DFT results

triclinic C2CaO6Sn (P-1, #2)
functional: r2SCAN+rVV10
ρ: 3.61 g/cm3
decomposition energy (negative if stable): 94 meV atom⁻¹
cohesive energy of the solid: 5.76 eV per atom

triclinic HfMoO6Zn (P-1, #2)
functional: the learned potential PET-MAD, at its own relaxed structure and not DFT's
MLIP-relaxed volume: 11.51 Å^3/atom
MLFF-predicted E_form after MLFF relaxation: -2.491 eV per atom
ΔE_MLIP vs. competing phases (all phases MLIP-relaxed): 104 meV atom⁻¹

orthorhombic B3Ni4 (Pnma, #62)
functional: DFT (r2SCAN)
ρ: 7.72 g/cm3
decomposition energy (negative if stable): -19 meV atom⁻¹
cohesive energy of the solid: 5.59 eV per atom
density of states at the Fermi energy: 0.39 per eV per atom
lab value: density 7.55 g/cm³ (o-B3Ni4, orthorhombic)

TiGeRuO6 (Pc)
functional: DFT (r2SCAN)
cell volume per atom: 10.1 Å^3/atom

FeB-type MnB (Pnma), double counting: fixed, bands: r2scan, kelvin: 600
functional: r2SCAN+DMFT at 600 K with a fixed double counting, paramagnetic
PM-state E_gap (DMFT): 0.0 eV
local magnetic moment at long times in dynamical mean-field theory: 1.10 Bohr magnetons
DMFT instantaneous local magnetic moment: 2.17 Bohr magnetons
lab value: MnB (Pnma): band gap 0 eV (a metal, no gap)

triclinic Mo19O49 (P1, #1)
functional: r2SCAN+U
cell volume per atom: 18.4 Å^3/atom

monoclinic InNO4Sr (P2_1/c, #14)
functional: DFT (r2SCAN)
ρ: 4.58 g/cm3
decomposition energy (negative if stable): 90 meV atom⁻¹
cohesive energy of the solid: 4.56 eV per atom

orthorhombic CoLaO5Sr2 (Pna2_1, #33)
functional: r2SCAN+U
ρ: 5.57 g/cm3
decomposition energy (negative if stable): 32 meV atom⁻¹

orthorhombic Ir3MnO8 (Immm, #71)
functional: DFT (r2SCAN)
cell volume per atom: 10.3 Å^3/atom

rhombohedral AsCuFeI (R-3m, #166)
functional: r2SCAN+rVV10
cell volume per atom: 22.7 Å^3/atom

orthorhombic Ca7H23Ni20 (Cmmm, #65)
functional: DFT (r2SCAN)
ρ: 5.42 g/cm3
decomposition energy (negative if stable): 27 meV atom⁻¹
cohesive energy of the solid: 3.57 eV per atom
density of states at the Fermi energy: 0.38 per eV per atom

TiAu4 (Pnma)
functional: DFT (r2SCAN)
cell volume per atom: 17.0 Å^3/atom

orthorhombic O6WZn3 (Pbca, #61)
functional: DFT (r2SCAN)
cell volume per atom: 11.3 Å^3/atom

rhombohedral Ag5In2La (R-3m, #166)
functional: DFT (r2SCAN)
calculated band gap: 0.00 eV

Y2NbO5 (P-1)
functional: DFT (r2SCAN)
net magnetization: 0.00 μB per atom

monoclinic S8V5 (C2/m, #12)
functional: G₀W₀@HSE06
minimum spin-conserving direct band gap (HSE06+G0W0): 1.07 eV
energy separation between spin-up and spin-down conduction band minima from one-shot GW on HSE06: 0.00 eV
G0W0 quasiparticle band gap with an HSE06 starting point: 0.95 eV
exchange splitting of the valence band maximum from G0W0 on top of HSE06: 0.00 eV

triclinic GeMnN3Zr (P1, #1)
functional: DFT (r2SCAN)
cell volume per atom: 12.0 Å^3/atom

Mn8Ge (I4/mmm), (301) surface
functional: DFT (r2SCAN)
E_surf: 1.52 J/m^2

orthorhombic Bi2InPd8 (Immm, #71)
functional: PBEsol+DMFT at 600 K with a fixed double counting
magnetic-ion character at the poorer band edge in DMFT, set to 0 if gapless or if a wide band determines the gap: 0.00 %

tetragonal LiO4V3 (P4_122, #91)
functional: r2SCAN+U
G-modulus: 99 GPa
modulus of elasticity: 247 GPa

trigonal Co2Mn6MoNi6O24 (P-3, #147)
functional: hybrid DFT (HSE06)
E_form: -1.58 eV per atom

hexagonal MoN2Nb (P-6m2, #187)
functional: DFT (r2SCAN)
ρ: 8.60 g/cm3
decomposition energy (negative if stable): 101 meV atom⁻¹
cohesive energy of the solid: 6.24 eV per atom
density of states at the Fermi energy: 0.46 per eV per atom

trigonal MgMn2O2P2Sr2 (P-3m1, #164)
functional: DFT (r2SCAN)
highest magnetic moment on any atom: 3.88 Bohr magnetons
magnetic polarization J: 0.00 T
energy advantage of parallel spin alignment over the best alternative arrangement: -173 meV per magnetic atom

orthorhombic CMn3Si (Cmcm, #63)
functional: DFT (r2SCAN)
net magnetization: 1.47 μB per atom